First-principles data

formula	symmetry	system	functional	computed band gap [eV]
hexagonal CuTaS₂	P6₃mc, hexagonal	-	DFT-LDA	0.00
ZnPtF6	R-3	+1% uniaxial strain along [11-20]	WC	2.14
YScPb	I4/mmm	-0.75% biaxial strain in the (001) plane	DFT-LDA	0.00
orthorhombic NbZr₂HfN₄	Cmmm, orthorhombic	biaxial ε∥ = +2.25%, (001) plane	GGA-PBEsol	0.00